DFT results

| Compound | Symmetry | Functional | Remark | Energy of formation [eV/atom] |
|---|---|---|---|---|
| Ir$_2$AuZn$_4$ intermetallic | No. 65 | r2SCAN meta-GGA | - | -0.27 |
| FeTaTe3 | P21/m | rev-vdW-DF2 | doubtful: it includes the strain energy of another functional's geometry | -0.23 |
| PtSn2Se6 | R-3 | r2SCAN+D3(BJ) | - | -0.47 |
| ZnAg$_2$GeS$_2$Te$_2$ | No. 42 | DFT-LDA | doubtful: it includes the strain energy of another functional's geometry | -0.19 |
| Y$_2$RuSi$_2$ (yttrium ruthenium silicide) | No. 127 | r2SCAN-L | - | -0.77 |
| SrCl$_4$ (strontium chloride) | No. 2 | r2SCAN meta-GGA | - | -1.70 |
| InAl4Sb5 | I-4 | DFT (PBEsol) | - | -0.11 |
| CaIrRuSi2 | I-4m2 | DFT (PBEsol) | - | -0.87 |
| TiWAl | I4mm | DFT (PBEsol) | - | -0.13 |
| Be2Cd3SSe4 | Imm2 | PET-MAD-S 1.6 (machine-learned potential) | - | -0.81 |
| Hf5S2Se6Te2 | P3m1 | r2SCAN+rVV10 | - | -1.49 |
| Ag$_2$AlSn intermetallic | No. 123 | r2SCAN meta-GGA | - | 0.14 |
| magnesium germanium phosphide | No. 122 | DFT-LDA | - | -0.30 |
| SrNiSi$_2$ (strontium nickel silicide) | No. 166 | MS1 | - | -0.43 |
| CaLaPdZn intermetallic | No. 216 | r2SCAN meta-GGA | - | -0.51 |
| Al2S2Se | C2/m | r2SCAN+D3(BJ) | - | -1.17 |